Zr8Bi [I4/mmm] | SOGGA | calculated bandgap 0.0 eV
AgZn4 intermetallic [No. 139], (101) face, 8.2 Å thick film | HSE12 | calculated bandgap 0.0 eV
BaAg3Sn intermetallic [No. 107] | HSE06 | calculated bandgap 0.0 eV
La2Rh2Zn, (001) film, about 12 Å thick (on the ordered crystal's own axes) | HSE06 | calculated bandgap 0.0 eV
copper indium gallium selenide Cu2InGaSe4 [No. 82] | HSE06 | calculated bandgap 2.4 eV
Sc2HfIr3 [P4/mmm], (110) surface, 8.8 Å film | TM | calculated bandgap 0.0 eV
MoRu2 intermetallic, slab cut parallel to the (0001) plane, around 13 angstroms thick, outermost ruthenium swapped out for iron | HSE12s | calculated bandgap 0.0 eV
SrSbO2Cl [No. 63], (100) face, 5.6 Å thick film | HSE06 | calculated bandgap 3.2 eV
Zr6GaBi2 [P-62m], (10-10) surface, 13.3 Å film | HSE06 | calculated bandgap 0.0 eV
PtBiSe [P213], (001) surface, 12.9 Å film | r2SCAN | calculated bandgap 0.0 eV [measured: bulk PtBiSe (pyrite type): band gap = 0 eV (a metal, no gap)]
Hg2Zn3SeS3Te [Pm] | revPBE0 | calculated bandgap 1.3 eV
Nb2O2F3 [No. 15], (001) face, 10.7 Å thick film | SOGGA | calculated bandgap 0.4 eV